First-principles data

Within r2SCAN+U, InNpO4 in Cmmm is found to have a Vzz at the In nucleus of 9.87 ×10²¹ V/m², an asymmetry parameter of the electric field gradient at In of 0.83, an absolute value of the nuclear quadrupole coupling constant of indium of 184 MHz and a max. NQR freq. (In) of 28.9 MHz.
tetragonal Co3MnTi4 in P4/mmm was studied in r²SCAN, where its Vzz at the Mn nucleus equals 2.23 ×10²¹ V/m², its asymmetry parameter of the electric field gradient at Mn equals 0.00, its absolute value of the nuclear quadrupole coupling constant of manganese equals 17.8 MHz and its max. NQR freq. (Mn) equals 5.34 MHz.
tetragonal La4Si2Sb in I-42d was studied in r²SCAN, where its Vzz at the La nucleus equals -6.74 ×10²¹ V/m², its asymmetry parameter of the electric field gradient at La equals 0.89, its absolute value of the nuclear quadrupole coupling constant of lanthanum equals 33.6 MHz, its max. NQR freq. (La) equals 6.59 MHz, its Vzz at the Si nucleus equals 1.67 ×10²¹ V/m² and its asymmetry parameter of the electric field gradient at Si equals 0.78.
Within r2SCAN+rVV10, C7H8N2O in P21 is found to have a Vzz at the O nucleus of -12.4 ×10²¹ V/m², an asymmetry parameter of the electric field gradient at O of 0.95, an absolute value of the nuclear quadrupole coupling constant of oxygen of 7.68 MHz and a max. NQR freq. (O) of 2.05 MHz.
Within r2SCAN+U, perovskite SnMnO3 in Pnma is found to have a Vzz at the Mn nucleus of -4.51 ×10²¹ V/m², an asymmetry parameter of the electric field gradient at Mn of 0.07, an absolute value of the nuclear quadrupole coupling constant of manganese of 36.0 MHz, a max. NQR freq. (Mn) of 10.8 MHz, a Vzz at the Sn nucleus of 4.95 ×10²¹ V/m² and an asymmetry parameter of the electric field gradient at Sn of 0.22.
trigonal PaTlCsCl6 in P-31c was studied in r2SCAN+rVV10, where its Vzz at the Cl nucleus equals 3.73 ×10²¹ V/m², its asymmetry parameter of the electric field gradient at Cl equals 0.55, its absolute value of the nuclear quadrupole coupling constant of chlorine equals 7.37 MHz and its max. NQR freq. (Cl) equals 3.87 MHz.
Within r²SCAN, tetragonal TlCaH in P4/nmm is found to have a Vzz at the H nucleus of -0.08 ×10²¹ V/m², an asymmetry parameter of the electric field gradient at H of 0.00, an absolute value of the nuclear quadrupole coupling constant of hydrogen of 0.0053 MHz and a max. NQR freq. (H) of 0.004 MHz.
tetragonal Mo8Nb in I4/mmm was studied in r²SCAN, where its Vzz at the Nb nucleus equals -0.93 ×10²¹ V/m², its asymmetry parameter of the electric field gradient at Nb equals 0.00, its absolute value of the nuclear quadrupole coupling constant of niobium equals 7.21 MHz and its max. NQR freq. (Nb) equals 1.20 MHz.
Within r²SCAN, rhombohedral Co3SrSi7 in R-3c is found to have a Vzz at the Sr nucleus of 5.00 ×10²¹ V/m², an asymmetry parameter of the electric field gradient at Sr of 0.00, an absolute value of the nuclear quadrupole coupling constant of strontium of 36.9 MHz, a max. NQR freq. (Sr) of 6.14 MHz, a Vzz at the Co nucleus of -5.60 ×10²¹ V/m² and an asymmetry parameter of the electric field gradient at Co of 0.39.
tetragonal V2GdSmO8 in I-4m2 was studied in r²SCAN, where its Vzz at the Gd nucleus equals 4.83 ×10²¹ V/m², its asymmetry parameter of the electric field gradient at Gd equals 0.00, its absolute value of the nuclear quadrupole coupling constant of gadolinium equals 148 MHz and its max. NQR freq. (Gd) equals 74.2 MHz.
Within r²SCAN, CaIn2S4 in Cmcm is found to have a Vzz at the Ca nucleus of 2.43 ×10²¹ V/m², an asymmetry parameter of the electric field gradient at Ca of 0.48, an absolute value of the nuclear quadrupole coupling constant of calcium of 2.40 MHz, a max. NQR freq. (Ca) of 0.501 MHz, a Vzz at the In nucleus of -12.0 ×10²¹ V/m² and an asymmetry parameter of the electric field gradient at In of 0.07.
monoclinic Ti4C2ON in P2/m was studied in r²SCAN, where its Vzz at the O nucleus equals -0.41 ×10²¹ V/m², its asymmetry parameter of the electric field gradient at O equals 0.52, its absolute value of the nuclear quadrupole coupling constant of oxygen equals 0.252 MHz, its max. NQR freq. (O) equals 0.072 MHz, its Vzz at the N nucleus equals -0.33 ×10²¹ V/m² and its asymmetry parameter of the electric field gradient at N equals 0.69.
monoclinic BiSnSr2P in P21/m was studied in r2SCAN+rVV10, where its Vzz at the P nucleus equals 6.86 ×10²¹ V/m² and its asymmetry parameter of the electric field gradient at P equals 0.01.
tetragonal Al3ZnPt4Sr2 in P-4m2 was studied in r²SCAN, where its Vzz at the Sr nucleus equals -1.55 ×10²¹ V/m², its asymmetry parameter of the electric field gradient at Sr equals 0.68, its absolute value of the nuclear quadrupole coupling constant of strontium equals 11.4 MHz, its max. NQR freq. (Sr) equals 1.83 MHz, its Vzz at the Zn nucleus equals 3.42 ×10²¹ V/m² and its asymmetry parameter of the electric field gradient at Zn equals 0.00.
Rb4CaU3O12 in Im-3m was studied in r²SCAN, where its Vzz at the Rb nucleus equals 1.62 ×10²¹ V/m², its asymmetry parameter of the electric field gradient at Rb equals 0.00, its absolute value of the nuclear quadrupole coupling constant of rubidium equals 5.24 MHz, its max. NQR freq. (Rb) equals 2.62 MHz, its Vzz at the Ca nucleus equals 0.00 ×10²¹ V/m² and its Vzz at the U nucleus equals 31.0 ×10²¹ V/m².
Within r²SCAN, Fr3NaLi2(BO3)2 in P-1 is found to have a Vzz at the Na nucleus of 1.19 ×10²¹ V/m², an asymmetry parameter of the electric field gradient at Na of 0.96, an absolute value of the nuclear quadrupole coupling constant of sodium of 2.99 MHz and a max. NQR freq. (Na) of 1.71 MHz.
Within r²SCAN, triclinic BiLi2S3 in P-1 is found to have a Vzz at the Bi nucleus of -33.4 ×10²¹ V/m², an asymmetry parameter of the electric field gradient at Bi of 0.46, an absolute value of the nuclear quadrupole coupling constant of bismuth of 341 MHz and a max. NQR freq. (Bi) of 55.8 MHz.
triclinic AuK2SbCl6 in P1 was studied in r2SCAN+rVV10, where its Vzz at the Sb nucleus equals 4.89 ×10²¹ V/m², its asymmetry parameter of the electric field gradient at Sb equals 0.92, its absolute value of the nuclear quadrupole coupling constant of antimony equals 64.2 MHz and its max. NQR freq. (Sb) equals 17.2 MHz.
Within r²SCAN, hexagonal MnNa6S4 in P63mc is found to have a Vzz at the Mn nucleus of 0.25 ×10²¹ V/m², an asymmetry parameter of the electric field gradient at Mn of 0.00, an absolute value of the nuclear quadrupole coupling constant of manganese of 2.01 MHz and a max. NQR freq. (Mn) of 0.603 MHz.
Within r²SCAN, monoclinic AgAsSe in P21 is found to have a Vzz at the Se nucleus of 30.2 ×10²¹ V/m² and an asymmetry parameter of the electric field gradient at Se of 0.98.
rhombohedral RhNi3Y2 in R-3m was studied in r²SCAN, where its Vzz at the Rh nucleus equals -9.90 ×10²¹ V/m² and its asymmetry parameter of the electric field gradient at Rh equals 0.00.
Within r²SCAN, tetragonal PtBa2O4 in I41/acd is found to have a Vzz at the Ba nucleus of 6.38 ×10²¹ V/m², an asymmetry parameter of the electric field gradient at Ba of 0.35, an absolute value of the nuclear quadrupole coupling constant of barium of 36.4 MHz and a max. NQR freq. (Ba) of 18.6 MHz.
Within r²SCAN, hexagonal Sn2In3RuY3 in P-62m is found to have a Vzz at the In nucleus of -18.7 ×10²¹ V/m², an asymmetry parameter of the electric field gradient at In of 0.13, an absolute value of the nuclear quadrupole coupling constant of indium of 348 MHz, a max. NQR freq. (In) of 58.0 MHz, a Vzz at the Sn nucleus of -12.4 ×10²¹ V/m² and an asymmetry parameter of the electric field gradient at Sn of 0.00.
Within r2SCAN+rVV10, triclinic GaInCdTeSe3 in P1 is found to have a Vzz at the Cd nucleus of -1.19 ×10²¹ V/m², an asymmetry parameter of the electric field gradient at Cd of 0.84, a Vzz at the In nucleus of 1.70 ×10²¹ V/m², an asymmetry parameter of the electric field gradient at In of 0.79, an absolute value of the nuclear quadrupole coupling constant of indium of 31.7 MHz and a max. NQR freq. (In) of 5.01 MHz.
orthorhombic Al2ZnPdRh2Zr3 in Amm2 was studied in r²SCAN, where its Vzz at the Rh nucleus equals 16.3 ×10²¹ V/m², its asymmetry parameter of the electric field gradient at Rh equals 0.15, its Vzz at the Pd nucleus equals 6.47 ×10²¹ V/m², its asymmetry parameter of the electric field gradient at Pd equals 0.48, its absolute value of the nuclear quadrupole coupling constant of palladium equals 103 MHz and its max. NQR freq. (Pd) equals 29.8 MHz.
cubic Ni2MnMg3 in Fd-3m was studied in r²SCAN, where its Vzz at the Mg nucleus equals -1.37 ×10²¹ V/m², its asymmetry parameter of the electric field gradient at Mg equals 0.99, its absolute value of the nuclear quadrupole coupling constant of magnesium equals 6.58 MHz, its max. NQR freq. (Mg) equals 1.74 MHz, its Vzz at the Mn nucleus equals -4.08 ×10²¹ V/m² and its asymmetry parameter of the electric field gradient at Mn equals 0.00.
Within r²SCAN, monoclinic Sn3Zr4Sc2N3 in C2/c is found to have a Vzz at the Sc nucleus of 1.00 ×10²¹ V/m², an asymmetry parameter of the electric field gradient at Sc of 0.05, an absolute value of the nuclear quadrupole coupling constant of scandium of 5.35 MHz and a max. NQR freq. (Sc) of 1.15 MHz.
cubic VBa2H6 in Fm-3m was studied in r²SCAN, where its Vzz at the Ba nucleus equals 0.122 ×10²¹ V/m², its asymmetry parameter of the electric field gradient at Ba equals 0.00, its absolute value of the nuclear quadrupole coupling constant of barium equals 0.697 MHz, its max. NQR freq. (Ba) equals 0.349 MHz, its Vzz at the V nucleus equals -0.03 ×10²¹ V/m² and its asymmetry parameter of the electric field gradient at V equals 0.00.
Within r2SCAN+rVV10, tetragonal SbF5 in I4/m is found to have a Vzz at the Sb nucleus of 34.8 ×10²¹ V/m², an asymmetry parameter of the electric field gradient at Sb of 0.00, an absolute value of the nuclear quadrupole coupling constant of antimony of 457 MHz and a max. NQR freq. (Sb) of 137 MHz.
hexagonal VAgS2 in P63/mmc was studied in r²SCAN, where its Vzz at the Ag nucleus equals -18.4 ×10²¹ V/m², its asymmetry parameter of the electric field gradient at Ag equals 0.00, its Vzz at the V nucleus equals -3.77 ×10²¹ V/m², its asymmetry parameter of the electric field gradient at V equals 0.58, its absolute value of the nuclear quadrupole coupling constant of vanadium equals 4.74 MHz and its max. NQR freq. (V) equals 0.979 MHz.
orthorhombic In2Ca3P4 in Pnnm was studied in r²SCAN, where its Vzz at the In nucleus equals -2.12 ×10²¹ V/m², its asymmetry parameter of the electric field gradient at In equals 0.91, its absolute value of the nuclear quadrupole coupling constant of indium equals 39.5 MHz and its max. NQR freq. (In) equals 6.13 MHz.
Within r²SCAN, tetragonal CoFeScB2 in I-4m2 is found to have a Vzz at the Sc nucleus of -2.46 ×10²¹ V/m², an asymmetry parameter of the electric field gradient at Sc of 0.00, an absolute value of the nuclear quadrupole coupling constant of scandium of 13.1 MHz, a max. NQR freq. (Sc) of 2.81 MHz, a Vzz at the Fe nucleus of -0.99 ×10²¹ V/m² and an asymmetry parameter of the electric field gradient at Fe of 0.00.